Calculated properties

formula; system; functional; remark; result
pristine Mo(110); "reaction Ru(tmm)(CO)3 → Ru(tmm)(CO)2* + CO* (Ru(tmm)(CO)3 = tricarbonyl(trimethylenemethane)ruthenium) at a full inhibitor layer of acetylacetone (enol) (bound by Hacac → C5H7O2* + ½ H2; 3.3 per nm²), A = 1.54 nm², P = 10 Pa"; transition-state theory on rev-vdW-DF2//r2SCAN+rVV10; "not checked against measurements; a higher saddle may lie on the way; an unconfirmed saddle; with estimated vibrations"; "log10(r_net / s⁻¹) per site at 150 °C, competing reactions neglected -31.6; log10(r_net / s⁻¹) per site at 250 °C, competing reactions neglected -26.1; log10(r_net / s⁻¹) per site at 350 °C, competing reactions neglected -22.3"
amorphous gallium-zinc oxide (5:1 Ga:Zn); "Ga atom (bonded to 4 O; 3.14 Å from the defect) at interstitial H (charge -1; as H on metal; nearest metals Ga at 1.6 Å, Ga at 2.1 Å, Ga at 3.0 Å, Ga at 3.1 Å and Zn at 3.3 Å)"; r²SCAN; "not checked against measurements; a learned potential made the glass; usually not the lowest form at this charge; includes a lasting rearrangement of the glass; without the cell's charged background, about 0.2 eV higher per unit of positive charge; with the core hole its sign may differ"; "initial-state Ga 1s core-level shift (CLS) from the mean Ga binding energy in the defect-free film -0.11 eV; initial-state chemical shift of the Ga 1s XPS binding energy from the same atom's defect-free value -0.04 eV"
one Zn atom on free-standing monolayer 1H-MoS2 with two S vacancies, one in each face and as close as they can be; -; RPBE on r2SCAN+rVV10 geometries; the same calculation in r2SCAN+rVV10 missed its lab check; "E_b at the lowest-energy site, relative to the free atom (positive = bound) -0.41 eV; energy of the transition state for crossing the sheet, with the free atom as zero 3.46 eV; energy of the lowest-energy site referenced to the adatom on the pristine sheet 0.26 eV; transition-state energy for passing through the sheet, relative to an adatom on the pristine sheet 3.30 eV"
amorphous indium-gallium oxide (2:1 In:Ga); "O atom (bonded to 2 In and 2 Ga; 3.14 Å from the defect) at an O vacancy (charge 0; the missing O was bonded to 2 In and 1 Ga; nearest metals In at 1.5 Å, In at 1.8 Å, Ga at 1.9 Å, Ga at 3.5 Å and In at 3.6 Å)"; LAK on r2SCAN geometries; "such values missed their lab check; a learned potential made the glass; the sign means little, as η is near 1"; NQCC C_Q for ¹⁷O 2.85 MHz